DFT results

ordered Hf0.5Zr0.5O2 (Cmmm), interstitial Co, Δμ_i = 0 for all elements, relative to the elemental phases by r2SCAN with HSE06 band edges (remark: a lower state may be missing; not checked against measurements) -> formation energy for E_F in the middle of the band gap 1.30 eV, equilibrium charge state for a mid-gap Fermi level 2 e